Simulation summary

With r2SCAN on HSE06 geometries, we obtain for the Nb$_{\mathrm{Hf}}$–N$_{\mathrm{i}}$ pair in monoclinic HfO$_{2}$ [P2$_{1}$/c] (charge +1, spin 1/2, about C1 symmetry, nucleus: N with 1 O at 1.33 Å, 1 Nb at 2.09 Å and 2 Hf at 2.21 to 2.46 Å, part of the defect and with the most spin) (remark: this charge is never the stable one; in a test radical the isotropic part was over 25% off the all-electron value) an isotropic ¹⁴N hyperfine coupling a of 31.6 MHz and an axial ¹⁴N hyperfine coupling b (A∥ = a + 2b) of 29.1 MHz.
Calculations on the band of the bend of OH bonded to Si (mixed with the Si-O stretch of OH bonded to Si; 3 modes per cell) at the reacting site before the step O-H* + HfCl4 → O-HfCl3* + HCl on (OH + H)/Si(100)-(2×1) with one pair on every dimer and all pairs oriented alike along the row (simulation cell of 1.2 nm²) with r2SCAN+rVV10 yield a harmonic wavenumber (intensity-weighted mean) of 911 cm-1 and a harmonic wavenumber with D in place of H of 667 cm-1.
Calculations on a C atom (in a molecule with no bond to the surface; bonded to O and 2 C; one of 6 alike) of intact adsorbed Ir(acac)3 on α-Al$_{2}$O$_{3}$ (0001) (hydroxylated, bridging OH: 15.3 nm⁻²) (0.73 nm⁻² coverage) with HSE06 ΔSCF on r2SCAN+rVV10 geometries (remark: its lab check passed, but had no case like this) yield a core-level C 1s binding energy (from the vacuum level of the adsorbate-free surface, calibrated to one measured line) of 291.37 eV.
With transition-state theory on r2SCAN+rVV10, we obtain for a single W adatom at a square-microfacet (A-type) step on the Re(0001) surface (remark: this method missed its lab check on barriers) a rate per path of hopping along the step's foot (25 °C) of 0.014 s⁻¹, a rate per path of hopping along the step's foot (100 °C) of 11 s⁻¹, a rate per path of hopping along the step's foot (250 °C) of 20000 s⁻¹ and a rate per path of hopping along the step's foot (400 °C) of 1.3e+06 s⁻¹.
With rev-vdW-DF2, we obtain for Se-for-S substitution in suspended single-layer SnS with puckered (phosphorene-like) structure (remark: a lower bound, as the guest's own compounds aren't counted; not checked against measurements) a formation energy when neutral (Sn-rich, with Se from solid Se) of -0.65 eV and a formation energy when neutral (S-rich, with Se from solid Se) of 0.19 eV.
With r²SCAN, we obtain for ZnO (P63mc) with Ta on 6.25% of the Zn sites (2.6×10²¹ cm⁻³) (periodic array of neutral dopants, at the undoped r2SCAN lattice, second-lowest competing form, site symmetry m) (remark: not checked against measurements) an energy relative to the preferred form with site symmetry 1 of 0.68 eV, a mean nearest-neighbor distance of Ta of 1.974 Å, a shortest nearest-neighbor distance of Ta of 1.922 Å, a longest nearest-neighbor distance of Ta of 2.031 Å, a displacement of Ta from the lattice site of 0.39 Å and a magnetic moment per dopant of 1.24 μB.
Calculations on a single Rh-for-Ir substitution 0.8 Å under the terminating Si plane of IrSi(011) (axes chosen so that b < a < c) with BEEF-vdW on rescaled rev-vdW-DF2 geometries (remark: the same calculation in rev-vdW-DF2 missed its lab check on pure metals) yield a substitution energy (Rh taken from solid Rh, Ir returned to solid Ir) of -0.33 eV and a segregation energy (from the like site 3.5 Å deep, negative if this site is favored) of -0.02 eV.
Calculations on the reaction ScCp3* → Sc(cyclo[CCHCHCHCH])Cp2* + H* on Al/Sc-terminated Al3Sc(111) precovered with 15.3 Al per nm² (2.03 nm² cell) with r2SCAN+rVV10//rev-vdW-DF2 (remark: the same calculation in rev-vdW-DF2 missed its lab check on clean surfaces' barriers; the barrier may be too high, as the path starts above the reactants' lowest state; the surface itself rearranges; a lower path, on which other bonds change too, may exist; the barrier may be too low, as DFT didn't follow the whole path) yield an energy of the transition state relative to the gas-phase reactant of 0.05 eV and an energy of the transition state less that on the clean surface, both relative to the gas of 0.43 eV.
With r2SCAN on r2SCAN+rVV10 geometries, we obtain for the 7-cation-layer free-standing (0001) slab of hexagonal wurtzite AlN (P63mc) (2×2 cell of 33 Å², terminated by 3 OH⁻ (positive face) and 3 H⁺ (negative face), with 1 Al replaced by Y in the surface cation layer at the negative face) (remark: not checked against measurements; includes a lasting rearrangement of the host; sensitive to the arrangement of H) a change on doping in the vacuum-level step (polarization's positive face minus polarization's negative face) of 1.99 eV.
With DD-PBE0 on r2SCAN geometries, we obtain for an extra Mo atom in hydrogenated amorphous silicon nitride (SiN:H) with 20% H (charge 0, mean over cells) (remark: not checked against measurements; the glass is a bond-switching model; a lower path may be missing; the glass settles at the lowest site, which raises the barrier; may be too low, as a lower state was found) a barrier to migrate 10 Å from its lowest site of 3.29 eV.
With rev-vdW-DF2, we obtain for an ordered monolayer of C6H6O (R-OH → RO* + H*, R = phenyl, H* on a surface anion) on bare tetragonal SrTiO3(001), SrO-ended (2.2 molecules per nm², 2 per cell) (remark: this kind of calculation missed its lab check; such changes were mostly too negative) a change in work function on coating (the step in the vacuum level, with no band bending) of 1.69 eV.
With r2SCAN ΔSCF on r2SCAN+rVV10 geometries, we obtain for a C atom (bonded to 3 H and C; one of 3 alike) of intact adsorbed (3-aminopropyl)triethoxysilane on bare Mo(110) surface (0.65 nm⁻² coverage) (remark: not checked against measurements; the hole is probably overscreened in this small cell) a core-level C 1s binding-energy shift (relative to C bonded to 3 H and C in gaseous APTES, after adding the adsorbate-free surface's work function) of 0.01 eV and a final-state (screening) part of the C 1s shift (relative to C bonded to 3 H and C in gaseous APTES, after adding the adsorbate-free surface's work function) of -1.94 eV.
Calculations on the reaction Si-O + HF → Si-F + H-O of one molecule with one Si-O bond in amorphous Y2Si2O7 (at one 1.67 Å bond picked as typical, with the attacked Si bonded to 4 O, and the leaving O to 2 Si at an angle of 123° to the bond, in the product) with r2SCAN+rVV10 (remark: a learned potential made the glass; other bonds change too) yield a distance from the attacked Si to the leaving O of 3.18 Å, a distance from the attacked Si to the molecule's F of 1.65 Å, a distance from the molecule's F to the transferred H of 3.35 Å and a distance from the leaving O to the transferred H of 0.98 Å.
With HSE06-D3(BJ)//r2SCAN+rVV10, we obtain for the reaction O-Mn(C5H5)* + H2S → O-Mn(SH)* + CpH (co-reactant's ligand exchange; following O-H* + MnCp2 → O-Mn(C5H5)* + CpH; the grafted Mn is bonded to one O and one OH of the surface) on α-cristobalite SiO$_{2}$(101) surface with a single-silanol density of 4.9 nm⁻² (surface supercell of 1.63 nm²) (remark: not checked against measurements; the reference surface isn't in its lowest form; the reference surface relaxed to a lower form) an adsorption energy before reaction (negative if bound) of -0.51 eV, a reaction energy (from the separated reactants to the separated products) of -0.16 eV, a reaction energy (from the separated reactants to the adsorbed products, before desorption) of -0.94 eV and a desorption energy of the gaseous product of 0.77 eV.
Calculations on a V_O–2F complex near the a-SiO$_{2}$/β-Ga$_{2}$O$_{3}$($\bar{2}$01) interface (1.0 Å from interface 1 on the β-Ga$_{2}$O$_{3}$ side) with HSE (remark: one site in one model; not checked against measurements) yield a passivation reaction energy (negative if exothermic) exchanging atoms with F2 molecules (Fermi level at mid-gap of β-Ga2O3) of -7.12 eV and a passivation reaction energy (negative if exothermic) from 2 HF, releasing H2 (Fermi level at mid-gap of β-Ga2O3) of -1.31 eV.
With r2SCAN-D4/SMD//B3LYP-D4, we obtain for the aqueous oxidation of the Si-Si bond of Si(OH)F-Si on an edge of a ten-atom cage cut from silicon and capped with H, as on a (100) face (a cluster model of silicon) by H2O2 with F⁻ (3 further explicit waters, etchant at 1 mol/L, its parts already together, multistep oxidation) (remark: this method missed its lab check) a Gibbs energy of the reactant complex relative to the separated reactants (25 °C) of 3.1 kJ/mol, a Gibbs energy of the first transition state relative to the separated reactants (Si-O forms and 2 H transfers, 25 °C) of 23.5 kJ/mol, a Gibbs energy of the intermediate relative to the separated reactants (adduct, 25 °C) of 9.8 kJ/mol, a Gibbs energy of the second transition state relative to the separated reactants (Si-O forms, Si-Si breaks, O-O breaks and 3 H transfers, 25 °C) of 3.0 kJ/mol and a Gibbs energy of the product complex relative to the separated reactants (25 °C) of -504.5 kJ/mol.
Calculations on the aqueous cleavage of the Si-O bond of Si(CH$_{2}$CH$_{2}$CF$_{3}$)(OH)$_{2}$-OSiH$_{3}$ (a cluster model of a low-k film or a silane's monolayer) by OH⁻ (3 added explicit waters, c(etchant) = 1 mol/L, along the associative path) with PBE0-D3(BJ)/SMD//B3LYP-D4 (remark: this method missed its lab check) yield a Gibbs energy of the reactant complex relative to the separated reactants (25 °C) of -7.9 kJ/mol, a Gibbs energy of the first transition state relative to the separated reactants (Si-O forms, 25 °C) of 51.2 kJ/mol, a Gibbs energy of the intermediate relative to the separated reactants (adduct, 25 °C) of 29.0 kJ/mol, a Gibbs energy of the second transition state relative to the separated reactants (Si-O breaks, 25 °C) of 44.3 kJ/mol and a Gibbs energy of the product complex relative to the separated reactants (25 °C) of -14.5 kJ/mol.
With RPBE on r2SCAN geometries, we obtain for Sb migration by the vacancy mechanism in TaC [Fm-3m] (on C's site, paired with a vacancy of C) (remark: not checked against measurements; activation energies built on it missed their lab check) a migration barrier (in all three dimensions) of 3.61 eV and a top of the highest hop in which the guest moves (above the lowest guest-vacancy pair) of 3.49 eV.
Calculations on the reaction SiH2Cl2* → SiHCl2* + H* on Si-terminated CoSi2(111) precovered with 1.8 PF3 per nm² (1.12 nm² cell) with optB88-vdW//rev-vdW-DF2 (remark: not checked against measurements) yield a reaction energy (each species adsorbed separately) of -0.67 eV.
Calculations on an ordered monolayer of the sulfonic acid C6H6O3S (R-SO3H → RSO3* + ½ H2, R = phenyl) on clean platinum (111) surface (grafting density 3.75 molecules/nm², 1 per simulation cell) with BEEF-vdW on rev-vdW-DF2 geometries (remark: not checked against measurements; includes a rearrangement of the surface) yield a reaction energy per molecule (from the uncoated surface and the gas, negative if favourable) of -0.30 eV.
Calculations on an O atom (neighbours In at 2.04 Å (which has 6 O), In at 2.08 Å (6 O), In at 2.19 Å (6 O)) in amorphous InGaZnO_x (In/Ga/Zn molar ratio 3/1/2) (defect-free, melt-quenched sample 7, broadened by 1 eV, energy scale aligned to the experimental peak of ZnO) with LAK with a full core hole on r2SCAN geometries (remark: such values missed their lab check; a learned potential made the glass) yield an onset of the O K-edge absorption (where the cross-section reaches 0.25 Mb) of 531.52 eV, a centroid of the O K-edge absorption (over 528 to 548 eV) of 538.24 eV, a peak energy of the O K-edge absorption (1st of 2 peaks) of 533.5 eV and a peak energy of the O K-edge absorption (2nd of 2 peaks) of 537.5 eV.
Calculations on the reaction Zn-O + H2 → Zn-H + H-O of one molecule with one Zn-O bond in vitreous Zn$_{2}$SiO$_{4}$ (one site picked for a low TS, d(Zn–O) = 3.36 Å, CN(attacked Zn) = 3 O, CN(leaving O) = 1 Si + 2 Zn, angles to the bond at O = 65°, 113°, 139°) with r2SCAN on r2SCAN+rVV10 geometries (remark: the same calculation in r2SCAN+rVV10 missed its lab check on reaction energies; a learned potential made the glass; other bonds change too; the search is unsure in glasses with a metal; reducing the cations instead may be far more favourable; the attacked bond doesn't fully break; counted from a lower form of the glass) yield a reaction energy (from the free gas and the empty glass, negative if favourable) of -0.45 eV.
With HSE, we obtain for aluminum vacancy near the Al$_{2}$O$_{3}$/Al$_{0.25}$Ga$_{0.75}$N(0001) interface (0.8 Å deep in Al$_{0.25}$Ga$_{0.75}$N from interface 1, the Ga-polar (0001) face of Al$_{0.25}$Ga$_{0.75}$N in contact with Al$_{2}$O$_{3}$, coordinated by 3 N and 1 O) (remark: one site in one model) a net spin moment (charge state +2) of 1 μB, a shortest distance across the vacancy, N-N (charge state +2) of 1.18 Å and a largest Hirshfeld spin of one atom, on N (charge state +2) of 0.59 μB.
With r²SCAN, we obtain for grain-boundary diffusion of P along the (10$\bar{1}$1)[1$\bar{2}$10] symmetric tilt boundary of hcp Ru (remark: this method missed its lab check) an activation energy including any defect formation (along [1-210]) of 3.32 eV, an activation energy including any defect formation (along [10-1-2]) of 4.10 eV, an activation energy in the easiest direction minus the bulk's of -0.30 eV and an activation energy in the easiest direction minus the bulk's, plus the segregation energy of -1.43 eV.
Calculations on RhCp(CO)2 adsorbed on Rh(211) precovered with 1.7 (Cp) per nm² (1.78 nm² cell) with optB88-vdW//rev-vdW-DF2 (remark: the same calculation in rev-vdW-DF2 missed its lab check on clean surfaces; the layer rearranges into a higher form than its reference, and a lower one may exist; an adsorbate's ring lies on the surface, and has nearly left its metal; a bond is so stretched that an adsorbate may be little more than its pieces; it may split as it lands; the search may have missed a lower arrangement of the layer) yield a change in adsorption energy from the clean surface (positive if weaker) of 0.64 eV.
Calculations on the point defect Ti$_{\mathrm{i}}$ in normal spinel Al$_{2}$MgO$_{4}$ with G0W0@r2SCAN + r2SCAN relaxation energies (remark: a lower state may be missing; less sure for a partly filled d or f shell; an unsure finite-size correction; the host's gap may be too narrow; not converged with the cell's size; not checked against measurements) yield a transition level above valence band (+4/+3) of 3.07 eV.
With B3LYP-D4/C-PCM, we obtain for HF/H$_{3}$O⁺ cleavage of the Si-O bond in Si(CH$_{2}$NH$_{2}$)(OH)$_{2}$-OSiH$_{3}$, a cluster model of a low-k film or silane monolayer, in aqueous solution (associative mechanism, 3 additional explicit waters, preformed etchant complex at 1 mol/L) (remark: this method missed its lab check) a Gibbs energy rise at 25 °C (between the two points that set ωB97M-V's barrier) of 36.0 kJ/mol.
Calculations on the recoil ejection of NH3 from the surface of (100) surface of TiN, initially bare, with 16.8 hydrogen atoms added per square nanometer (center-of-mass impulse on NH$_{3}$ along the outward normal, with its N atom 0.49 Å below the highest atom and 1 N-Ti bond to the substrate, cell area 0.71 nm², T = 0 K) with r2SCAN molecular dynamics (remark: not checked against measurements) yield an outward kinetic energy left to the NH3 once it has escaped (estimated after a recoil of 2.438 eV) of 0.88 eV.
Calculations on Si-Si bond scission of SiH$_{3}$-SiH$_{3}$ by water in aqueous solution (silicon cluster model) (associative route in pure H₂O, 4 explicit waters in addition to the reactants) with ωB97M-V/C-PCM//B3LYP-D4 (remark: this method missed its lab check) yield a Gibbs energy of the reactant complex relative to the separated reactants (25 °C) of 29.0 kJ/mol, a Gibbs energy of the first intermediate relative to the separated reactants (adduct, 25 °C) of 127.9 kJ/mol, a Gibbs energy of the second transition state relative to the separated reactants (Si-Si breaks, 25 °C) of 140.3 kJ/mol, a Gibbs energy of the second intermediate relative to the separated reactants (with the bond broken and a new group on the center, 25 °C) of 120.9 kJ/mol, a Gibbs energy of the third transition state relative to the separated reactants (2 H transfers, 25 °C) of 121.5 kJ/mol and a Gibbs energy of the product complex relative to the separated reactants (25 °C) of -54.0 kJ/mol.
With HSE06 (partly with r2SCAN force constants) + T-matrix and Boltzmann transport, we obtain for the point defect N$_{\mathrm{O}}$ in ZnO (zinc oxide) (charge q = 0, spin moment 1 μ$_{B}$, n$_{def}$ = 1×10²⁰ cm⁻³, orientationally averaged) (remark: the same calculation in r2SCAN missed its lab check; leaves out scattering by the defect's spin or reorientation; the change in the bonds probably reaches beyond the atoms calculated) a lattice thermal conductivity at 300 K (free paths limited by boundaries to 20 nm) of 10.0 W/(m K), a lattice thermal conductivity at 300 K (free paths limited by boundaries to 100 nm) of 18.3 W/(m K) and a lattice thermal conductivity at 300 K (free paths limited by boundaries to 1000 nm) of 27.6 W/(m K).
With GGA-PBEsol, we obtain for silver-vacancy-assisted migration of silver-site molybdenum in Ag (path: the lowest for long-range travel) a migration barrier of 1.12 eV.
With r²SCAN, we obtain for Ta-doped Σ5 (310)[001] symmetric tilt grain boundary of bcc W (solute swapped for a W atom 1.2 Å from the plane of the boundary, one per 0.79 nm² of boundary area) (remark: this method missed its lab check) a segregation energy from a substitutional site in bulk W (negative if bound) of 0.11 eV.